DFT results

Formula, Symmetry, Case, Method, Result
YCo2Zn, "R3m, No. 160", -, mBEEF, density of states N(E) averaged over approximately EF ± 0.2 eV 0.512 states/eV per atom; avg. Fermi velocity vF 3.970 10⁵ m/s; spin polarization ratio near the Fermi energy 3.73 %; maximum local spin moment 1.599 μ_B
BaSr8Ca4 (100), "I4/m, No. 87", 7.4 Å film, hybrid DFT (HSE06), density of states N(E) averaged over approximately EF ± 0.2 eV 1.069 states/eV per atom